First-principles data

Ba2 O6 Sn1 Ti1 in No. 38, uniaxial [001] strain of +1.5%, laterally clamped by PBE => conduction-band effective mass 0.45 mₑ
hexagonal CsMgCl3 in No. 194 by PBEsol => conduction-band effective mass 0.38 mₑ
S1 Se1 Sn1 in No. 1, +1% (001) biaxial strain, out-of-plane dimension fixed by r2SCAN+D3(BJ) => conduction-band effective mass 0.34 mₑ
O2 Ti1 in No. 14, with the lattice vectors of HfO2 by PBEsol => conduction-band effective mass 1.21 mₑ [observed: unstrained O2 Ti1 (anatase, I41/amd): electron mass 1 m_e (approximate)]
BaCaTi2O6 in P4/mmm, -1% uniaxial strain along [110] by r2SCAN => conduction-band effective mass 0.64 mₑ
Ga1 In1 O6 Y2 in No. 187 by SCAN => conduction-band effective mass 0.40 mₑ
Ga2 In1 P3 in No. 8, under uniaxial strain of +0.75% in the [100] direction by PBEsol => conduction-band effective mass 0.16 mₑ
BaPbHf2O6 in P4/mmm by PBE (remark: doubtful) => conduction-band effective mass 0.83 mₑ
ordered Sn2.25Si0.75O4 in No. 21, biaxial ε∥ = +3%, (001) plane by r2SCAN+rVV10 => conduction-band effective mass 0.56 mₑ
Al3 B1 N6 Y2 in No. 156, with the lattice vectors of Sc2Al3BN6 by PBE => conduction-band effective mass 0.30 mₑ
Ge3Si3N8 in C2, -1% biaxial strain in the (010) plane by LDA => conduction-band effective mass 0.42 mₑ
chalcopyrite ZnGeP2 by r2SCAN => conduction-band effective mass 0.76 mₑ
Cs2 Nb1 O6 Ta1 in No. 25, biaxial ε∥ = -1.2%, (001) plane by r2SCAN (remark: doubtful) => conduction-band effective mass 0.56 mₑ
PbCd2F6 in I4/mmm by LDA => conduction-band effective mass 0.44 mₑ
Al1 N6 Sc3 Y2 in No. 156 by AM05 => conduction-band effective mass 0.87 mₑ
Al1 O6 Sb2 Sc1 in No. 12 by PW91 => conduction-band effective mass 0.22 mₑ
C1 O4 Si1 in No. 216 by rSCAN => conduction-band effective mass 0.65 mₑ
ordered AlAs0.25P0.75 in No. 215 by PBE => conduction-band effective mass 0.31 mₑ
C2 Hf1 Si1 in No. 186 by RPBE => conduction-band effective mass 0.33 mₑ
Na2PtO3 in Fddd by PBE (remark: doubtful: the k-points may have missed a band edge, or a crossing of bands) => conduction-band effective mass 1.75 mₑ
Ag2 Mg1 S4 Si1 in No. 39 by PBEsol => conduction-band effective mass 0.21 mₑ
Ca2 O6 Ti1 Zr1 in No. 123 by r2SCAN => conduction-band effective mass 0.64 mₑ
2H-PbI2 in No. 164, -3.6% (0001) biaxial strain, out-of-plane dimension fixed by LDA => conduction-band effective mass 0.26 mₑ
Mo4SSe7 in Pm, +2% uniaxial strain along [100] by rVV10 => conduction-band effective mass 0.80 mₑ
HgZnS2 in P3m1 by r2SCAN => conduction-band effective mass 0.09 mₑ
In2Ga3P4As in Imm2, -1.6% biaxial strain in the (010) plane by PBE => conduction-band effective mass 0.06 mₑ
In1 Te1, nanosheet by GLLB-SC => conduction-band effective mass 0.16 mₑ
Hf1 S3 Sr1 in No. 156 by WC => conduction-band effective mass 0.78 mₑ
Cd1 Ge1 Li2 O4 in No. 12 by PBEsol => conduction-band effective mass 0.36 mₑ
cubic perovskite PbHfO3 by PBE+U => conduction-band effective mass 0.27 mₑ
Br3 Cl3 Cs2 Pb2 in No. 47, under uniaxial strain of +2.4% in the [010] direction by LDA => conduction-band effective mass 0.20 mₑ
Au1 O4 Re1 in No. 88 by PBEsol => conduction-band effective mass 0.53 mₑ